Calculated properties

Task: estimate the r2SCAN+rVV10 result for the band of the bend of OH bonded to three La (the 3rd highest in wavenumber of 3 such; 2 modes per cell) at the reacting site after the step O-HfCl3* + H2O → O-HfCl2(OH)* + HCl (earlier: HfCl4 binds at O-H and loses Cl as HCl) on hydroxylated hexagonal La2O3(0001), with 10.0 OH per nm² (1.2 nm² cell) (remark: not checked against measurements; one of several forms of this termination; the product may have lower forms; less sure, as it couples to atoms that were held).
Answer: surface-normal component of the infrared intensity per cell 8.9 km/mol

Task: estimate the binary-encounter-Bethe (BEB) theory on G0W0 levels//ωB97X-D3(BJ) result for gaseous Cr(CO)5(N2) (name: pentacarbonyl(dinitrogen)chromium) (remark: not checked against measurements).
Answer: total EI cross section (8 eV) 0.0127 Å², total EI cross section (10 eV) 0.611 Å², total EI cross section (12 eV) 1.21 Å², total EI cross section (15 eV) 2.08 Å², total EI cross section (20 eV) 5.64 Å² and total EI cross section (30 eV) 12.5 Å²

Task: estimate the PBEsol on r2SCAN geometries result for Ir diffusing by the vacancy mechanism in hexagonal TiB₂ [P6/mmm] (substituting for Ti, as a complex with a vacant Ti site) (remark: the same calculation in r2SCAN missed its lab check; may not be converged with the cell's size).
Answer: activation energy of diffusion at a fixed vacancy concentration 4.85 eV

Q: What does LAK on r2SCAN geometries give for an O atom (bonded to 1 In, 1 Ga and 2 Zn; 2.83 Å from the defect) at an O vacancy holding one H (charge +1; as H on metal; the missing O was bonded to 3 In and 1 Zn; nearest metals In at 2.0 Å, Zn at 2.0 Å, In at 2.3 Å, In at 2.4 Å and Ga at 3.2 Å) in amorphous 2:1:1 indium-gallium-zinc oxide (remark: such values missed their lab check; a learned potential made the glass)?
A: The ¹⁷O QCC (C_Q) is 3.91 MHz.

Task: estimate the rev-vdW-DF2 result for the band of the Si-O stretch of O bonded to Hf and Si (mixed with the Hf-O stretch of O bonded to Hf and Si; one mode per cell) at the reacting site after the step O-Hf(C5H5)2Cl* + H2O → O-Hf(C5H5)2(OH)* + HCl (earlier: HfCp2Cl2 binds at O-H and loses Cl as HCl) on α-cristobalite SiO₂(101) surface with 4.9 single silanol groups per nm² (1.6 nm² surface cell) (remark: the product may have lower forms).
Answer: mean bond length ⟨r⟩ of the stretching bonds 1.602 Å

Q: What does transition-state theory on RPBE//r2SCAN+rVV10 give for the ligand transfer F* + HCOOH → HCOO* + HF, which hands HCOO to a top Ga atom (originally bonded to 5 F) on GaF₃(011̄2) at its fivefold site (2.01 nm² supercell) (remark: r2SCAN+rVV10 missed its lab check on barriers; a lower path may exist)?
A: The log10 of the rate coefficient in s⁻¹ for crossing the activation barrier from the adsorbed state, 150 °C is -2.9, the log10 of the rate coefficient in s⁻¹ for crossing the activation barrier from the adsorbed state, 250 °C is 0.0 and the log10 of the rate coefficient in s⁻¹ for crossing the activation barrier from the adsorbed state, 350 °C is 2.0.

Task: estimate the HSE06 on r2SCAN geometries result for an O atom (bonded to 2 Ga and 1 Zn; 3.96 Å from the defect) at interstitial H (charge +1; as a hydroxyl; nearest metals Ga at 2.5 Å, Ga at 2.6 Å, Ga at 2.7 Å, Zn at 2.9 Å and Ga at 2.9 Å) in amorphous Ga-Zn oxide (Ga:Zn = 2:1) (remark: such values missed their lab check; a learned potential made the glass; includes a lasting rearrangement of the glass).
Answer: ¹⁷O QCC (C_Q) 4.75 MHz

Q: What does DD-r2SCAN give for the Ga–vacancy complex (Ga_{Zn}–V_{In}) in monoclinic InGaZnO₄ [P2/m] (cation-ordered structure, In site coordinated by 6 O, average distance 2.19 Å, total magnetic moment 1 μB for q = -1 and 0 μB for q = -2)?
A: The trap level Et − Ev (-/2-) is 1.96 eV and the trap depth Ec − Et (-/2-) is 2.12 eV.

Q: What does LAK on r2SCAN geometries give for an O atom (bonded to 2 Ga and 1 Zn; 3.51 Å from the defect) at interstitial H (charge -1; as H on metal; nearest metals Ga at 1.5 Å, Zn at 2.1 Å, Ga at 2.7 Å, Zn at 2.9 Å and Ga at 3.1 Å) in gallium zinc oxide (amorphous, 1 Ga per 1 Zn) (remark: such values missed their lab check; a learned potential made the glass; usually not the lowest form at this charge; includes a lasting rearrangement of the glass)?
A: The ¹⁷O QCC (C_Q) is -3.37 MHz.

Task: estimate the binary-encounter-Bethe (BEB) theory on G0W0 levels//ωB97X-D3(BJ) result for gaseous Zn(OtBu) (name: (tert-butoxo)zinc) (remark: not checked against measurements).
Answer: Maxwellian electron-impact ionization rate coefficient at Te = 2 eV 5e-16 m³/s, Maxwellian electron-impact ionization rate coefficient at Te = 3 eV 3.6e-15 m³/s, Maxwellian electron-impact ionization rate coefficient at Te = 5 eV 2.2e-14 m³/s and Maxwellian electron-impact ionization rate coefficient at Te = 10 eV 1.1e-13 m³/s

Q: What does DD-r2SCAN + one-dimensional multiphonon theory with HSE06 coupling give for the N–O complex (N_{C}–O_{C}) in 4H-SiC (hexagonal and quasi-cubic C sites, net spin 1 μB at charge 0 and 0 μB at charge -1, metastable configuration at charge -1) (remark: one charge is never the lowest (negative U); such values missed their lab check badly, and real capture can be far faster)?
A: The direct multiphonon electron capture cross-section at 300 K, charge state 0 is 4.7e-15 cm².

Task: estimate the HISS result for N on O's site next to a vacancy of O in bixbyite In2O3 [Ia-3] (net spin 0 μB at charge +3 and 1 μB at charge +2, in a metastable form at charge +2) (remark: one charge is never the lowest (negative U); the pair isn't bound at some charges; such values missed their lab check).
Answer: vertical absorption energy for exciting an electron from the defect at charge +2 to the conduction band 1.21 eV

Task: estimate the PBEsol result for the band of the antisymmetric Si-C stretch of CH3 bonded to Si (mixed with the rock of CH3 bonded to Si; one mode per cell) at the reacting site after the step O-H* + SiMe2(NMe2)2 → O-SiMe2(NMe2)* + HNMe2 on OH-terminated α-Al₂O₃(0001) with 15.3 bridging OH nm⁻² (1.4 nm² surface cell) (remark: not checked against measurements; the product may have lower forms; rough, from few k-points).
Answer: per-cell infrared absorption intensity summed over x and y in the surface plane 8.4 km/mol

Task: estimate the rev-vdW-DF2//r2SCAN+rVV10 result for the removal of one surface atom as RhO2(g) on initially bare Rh(111), after adsorbing 8.0 O per nm² (0.75 nm² cell) (remark: not checked against measurements; an upper bound; r2SCAN+rVV10's magnetism here may be an artefact).
Answer: energy required for removal at the least strongly held site found, any ligands being taken from the surface 5.85 eV

Task: estimate the PBE0-D3(BJ)/SMD//B3LYP-D4 with no outer waters and a literature proton hydration energy result for the aqueous [GeF(OH)₃(H₂O)]/[GeOF(OH)]²⁻ couple, [GeF(OH)₃(H₂O)] + 2 e⁻ ⇌ [GeOF(OH)]²⁻ + 2 H₂O (remark: the same calculation in ωB97M-V/SMD missed its lab check; the method's mean absolute error on like measurements is 0.38 V).
Answer: E°_red (vs. SHE) -1.16 V

Task: estimate the rev-vdW-DF2 result for the formation of Al(CH₃CH(CH₂)CH₃)F* and CH₃CH(CH₂)CH₃* from Al(CH₃CH(CH₂)CH₃)2F* on the NiAl(100) slab terminated by Al atoms (remark: this method puts whole depositions too far uphill).
Answer: reaction energy for separately adsorbed reactants and products -0.42 eV

Q: What does ωB97M-V//r2SCAN+rVV10 give for the ligand transfer F* + AlCl(CH3)2 → Cl* + AlF(CH3)2, which hands Cl to a top Si atom (originally bonded to 3 N and 1 F) on β-Si₃N₄(0001) at a coverage of 6.0 F nm⁻² plus 6.0 NH nm⁻² (1.50 nm² supercell) (remark: r2SCAN+rVV10 missed its lab check on barriers; a higher saddle may lie on the way)?
A: The intrinsic barrier from the adsorbed state is 1.57 eV, the transition state energy with respect to the separated reactants is 0.65 eV and the maximum energy climb along the path through desorption, from any state to a later one is 1.57 eV.

Q: What does HSE06 give for the Hf–Y complex (Hf_{Al}–Y_{Al}) in wurtzite AlN (charge 0, spin 1/2, about C1 symmetry, nucleus: Al with 4 N at 1.88 to 1.89 Å, 5.31 Å from the atom with the most spin) (remark: the isotropic part lacks core polarization)?
A: The smallest-magnitude principal component of A(²⁷Al) is 20.6 MHz, the intermediate-magnitude principal value of the ²⁷Al hyperfine tensor is 20.6 MHz and the largest-magnitude principal value of the ²⁷Al hyperfine tensor is 23.5 MHz.

Task: estimate the r2SCAN+rVV10 result for Si₂Cl₆/GaN(101̄0), clean surface (molecular adsorbate, areal density 1.01 nm⁻²) (remark: partly dissociated, with a bond stretched by over 18%; at best metastable, as a reacted form is lower in r2SCAN+rVV10).
Answer: net QTAIM charge of the adsorbate 0.13 e and vacuum-level change caused by the adsorbate 0.05 eV

Q: What does RPBE on rescaled r2SCAN geometries give for Ar at a vacancy trap on the Si sublattice of orthorhombic TiSi [Pnma] (remark: not checked against measurements; the small cell strains the interstitial, raising its energy)?
A: The log₁₀(N_vac/N_host) for a trapped Ar fraction of 0.5 at T = 100 °C is -73.3, the log₁₀(N_vac/N_host) for a trapped Ar fraction of 0.5 at T = 400 °C is -40.9 and the log₁₀(N_vac/N_host) for a trapped Ar fraction of 0.5 at T = 800 °C is -25.9.

Task: estimate the r2SCAN+rVV10 result for the reaction Ni* + 2 F* + SiH4(g) → Ni vacancy + NiHF(g) + SiH3F(g) at a top Ni atom (originally bonded to 5 F) on NiF₂(110) facet (1.20 nm² supercell) (remark: this method missed its lab check on which materials etch; a structure isn't fully relaxed).
Answer: overall reaction energy per atom removed 5.49 eV

Q: What does optB88-vdW on rev-vdW-DF2 geometries give for an ordered monolayer of C6H6O (R-OH → RO* + ½ H2, R = phenyl) on clean Pt(111) (remark: not checked against measurements; a small difference, which magnifies errors)?
A: The reaction energy per additional molecule as coverage goes from 3.75 to 4.28 nm⁻² (negative if favourable) is 1.1 eV and the reaction energy per additional molecule as coverage goes from 4.28 to 5.00 nm⁻² (negative if favourable) is 0.3 eV.

Task: estimate the HSE06 on r2SCAN geometries result for an O atom (bonded to 3 Ga; 2.81 Å from the defect) at interstitial H (charge -1; as a hydroxyl; nearest metals Zn at 2.4 Å, Zn at 2.5 Å, In at 2.6 Å, Ga at 2.9 Å and Ga at 3.3 Å) in amorphous 2:3:1 indium-gallium-zinc oxide (remark: such values missed their lab check; a learned potential made the glass; metals trap two of the electrons, and in HSE06 such forms are almost never as stable as charge +1; includes a lasting rearrangement of the glass).
Answer: ¹⁷O QCC (C_Q) 5.36 MHz

Q: What does HSE06-D3(BJ)//r2SCAN+rVV10 give for the reaction SiH2Cl* → SiHCl* + H* (decomposition of an adsorbed fragment; the group's H moves to a surface Ge atom that is bonded to its site, and its Si atom bonds to a surface Ge atom that is bonded to its site) at neighbouring atoms of two dimers in one row (Ge-SiH2Cl and Ge-Cl) on otherwise clean Ge(001)-(2×1) surface (2.56 nm² supercell) (remark: not checked against measurements; a state with two lone dangling bonds may have a lower, spin-polarized form; the reference surface relaxed to a lower form)?
A: The net energy change on reaction, ΔE is 0.27 eV.